Calculated properties

Task: estimate the r²SCAN+U+rVV10 result for RhGaFeCuO₅ (space group Cmc2₁).
Answer: computed band gap 0.57 eV

Task: estimate the r²SCAN result for germanium(IV) nitride (space group P2₁/c).
Answer: crystallographic density D_x 6.30 g/cm³ and cohesive energy (E_coh) 4.34 eV atom⁻¹
In the lab, Ge3N4 (rhombohedral, R-3) shows a density of 5.25 g/cm³ (pycnometry).

Task: estimate the r²SCAN+rVV10 result for In₂PdSiSe₆ (space group I4₁/amd).
Answer: crystallographic density D_x 5.75 g/cm³, energy relative to competing phases 137 meV atom⁻¹, cohesive energy (E_coh) 3.50 eV atom⁻¹ and DOS at the Fermi level 0.19 per eV per atom

Task: estimate the derived from the RPA on formation and cohesion (on r²SCAN's orbitals) result for AlSc₂LaSrBaO₈ (space group Pc).
Answer: formation energy per oxygen atom in the random phase approximation -6.20 eV

Task: estimate the r²SCANh result for beta-tellurium trioxide.
Answer: net spin moment 0.00 Bohr magnetons per atom

Task: estimate the a learned potential, Reuss's bound at 300 K, on a structure that the potential relaxed and DFT didn't result for W₂TaHf (space group R3m).
Answer: Reuss bulk modulus at 300 K from a machine-learning interatomic potential 216.6 GPa

Q: What does r²SCAN give for Ni₅FeGe₂(101) surface (space group I4₁/amd)?
A: The work function is 4.66 eV.

Q: What does r²SCAN give for CaNiSnN2 (space group R3m) (no spin)?
A: The cell volume per atom is 14.0 Å³ per atom.

Task: estimate the r²SCAN result for β-trilithium phosphate.
Answer: net spin moment 0.00 Bohr magnetons per atom

Task: estimate the r²SCAN result for ZrErSbO₅ (space group P1̄).
Answer: crystallographic density D_x 6.65 g/cm³ and energy relative to competing phases 32 meV atom⁻¹

Task: estimate the r²SCAN result for Al₃GaO₆ (space group R3̄).
Answer: cell volume per atom 8.8 Å³ per atom

Q: What does r²SCAN+rVV10 give for WFe₂Cu₂S₅ (space group P1)?
A: The maximum local magnetic moment is 3.22 μ_B, the volume magnetization μ_0M is 0.00 T, the magnitude of the spin polarisation P at the Fermi energy is 0.00 % and the lowest energy among non-FM spin configurations, referenced to FM is -108 meV per magnetic atom.